BiCoRbCl6(11-20) surface (P312), 6.7 Å film by HISS (remark: doubtful: the result may have an error that comes from the set-up or the analysis) -> maximum local spin moment 2.679 μB
CuCNS (P63mc), substitutional Sn on the S site, 1 in 8 by DFT (PBEsol) -> maximum local spin moment 0.009 μB
GdTaO4 (P2/c) by OFR2 -> maximum local spin moment 6.649 μB
MnTlCl3(010) surface (Pnma), 7.5 Å film by r2SCAN meta-GGA -> maximum local spin moment 4.502 μB
MgCu2P2O8 (P1) by AM05 (remark: doubtful: the run may have ended in a false, metastable or unconverged electronic or spin state) -> maximum local spin moment 0.006 μB
artroeite (H2PbAlO2F3), substitutional N on the O site (3-fold site), 1 in 8 by r²SCAN+rVV10 (remark: doubtful: the result may have an error that comes from the set-up or the analysis) -> maximum local spin moment 0.270 μB
FeCsI2Br (C2/m) by PBEsol+SOC -> maximum local spin moment 3.258 μB, maximum magnitude of the site-projected orbital moment 0.134 μB
VAgK2Se4(100) surface (Fddd), 5.9 Å film by HSE06 hybrid DFT -> maximum local spin moment 2.151 μB
InMoF6 (R-3), substitutional Nb on the Mo site, 1 in 4 by DFT (PBEsol) -> maximum local spin moment 1.921 μB
Pd2CrO6 (C2/m), free-standing 2D crystal, 2 layers by HISS -> maximum local spin moment 1.836 μB
rock-salt SrO (Fm-3m), substitutional As on the O site, 1 in 16 by optPBE-vdW -> maximum local spin moment 0.314 μB
PuCaO4(11-20) surface (R-3m), 7.7 Å film by DFT (PBEsol) -> maximum local spin moment 2.299 μB